We ran HSE06//r²SCAN+rVV10 on Si(111) with one H on every top Si atom after H→Br exchange of 5.2 per nm² (simulation cell with a 1.15 nm² cross-section parallel to the surface) (remark: r2SCAN+rVV10 missed its lab check on level shifts) and found that its slab VBM vs. vacuum is -5.85 eV and its absolute conduction band edge energy of the slab (vacuum scale) is -4.20 eV.
We ran HSE06-D3(BJ)//r²SCAN+rVV10 on α-cristobalite SiO2(101) with 4.9 Si-H per nm² (1.63 nm² cell) and found that its HOMO level of the slab relative to vacuum is -8.93 eV and its lowest unoccupied state of the slab, referenced to vacuum is -0.38 eV.